Calculated properties

## Zn$_2$Ru$_2$Nb$_3$Hf (No. 107)
LDA results
remark: doubtful: it includes the strain energy of another functional's geometry
ΔH$_{mix}$ relative to Hf$_2$RuZn (P4/mmm) and Nb$_2$RuZn (P4/mmm): 37.61 meV per atom

## PbTlTeBr (No. 160), at the lattice parameters of TlPbTeCl
HSE06 results
calculated minimum direct band gap: 1.249 eV

## PbNi$_4$Sc (No. 65)
HSE06 results
atomic volume: 14.8 Å³/atom

## LiAu$_3$Lu$_4$ (No. 123)
r²SCAN results
DOS near E$_F$ (about ±0.2 eV): 0.509 states/eV per atom
arithmetic mean of the Voigt and Reuss shear moduli: 36.29 GPa
Young's modulus (Voigt–Reuss–Hill average): 92.52 GPa
elastic stiffness constant C$_{11}$: 129.0 GPa
elastic stiffness constant C$_{12}$: 52.21 GPa
elastic stiffness constant C$_{13}$: 43.33 GPa

## NiSr$_2$BaO$_4$ (No. 15)
rigid-ion Morse (force field) results
remark: without LO-TO splitting
highest-frequency Γ mode without LO–TO splitting: 659 1/cm

## K2NiF4-type MnSr$_2$O$_4$, +2.4% (100) biaxial strain, out-of-plane dimension fixed
HSE06 results
remark: not the ground state
magnetic moment per atom: 0.43 μB/atom

## Cu$_3$HfSe$_2$S$_2$ (No. 35)
r2SCAN-L results
atomic volume: 22.2 Å³/atom

## Sn2TaSe4Te2 (P3m1)
rVV10 results
K$_0$: 34 GPa